compound	method	density of states within about 0.2 eV of the Fermi energy [states/eV per atom]	mean Fermi velocity ⟨v_F⟩ [10⁵ m/s]
Cu3Au-type Ir₃Zr	DFT-PBEsol	0.699	5.066